With r2SCAN+rVV10, we obtain for an isolated slab with 6 metal-atom layers built from bulk P21/c HfO2 in the (010) orientation (1 O_ads (peroxide)/26 Å² on each face) (remark: not checked against measurements; the k-mesh can miss a band edge) an electron affinity (EA) based on the bulk conduction band edge, averaged over the top and bottom surfaces of 3.61 eV.

With HSE06 on r2SCAN+rVV10 geometries, we obtain for a free-standing ZrO2 slab (parent phase: polar orthorhombic Pca21, orientation: (001), cation layers: 2) (polar c axis, 27 Å² surface cell with 2 H2O adsorbed per face and 1 H⁺ moved from the P+ face to the P− face) (remark: not checked against measurements; sensitive to the arrangement of H; the k-mesh can miss a band edge) an electron affinity of the P+ face measured from the bulk EC of 1.47 eV and a bulk-based EA of the negatively polarized surface of 1.08 eV.

With r2SCAN+rVV10, we obtain for a free-standing Hf0.5Zr0.5O2 slab (parent phase: polar orthorhombic Pca21, orientation: (111), cation layers: 2) (polarization along c, alternating Hf and Zr planes, 1 F⁻ adsorbed on the positive surface and as many O replaced by F on the negative surface per 45 Å² cell) (remark: not checked against measurements; the k-mesh can miss a band edge) an electron affinity of the P+ face measured from the bulk EC of 3.25 eV and a bulk-based EA of the negatively polarized surface of 2.71 eV.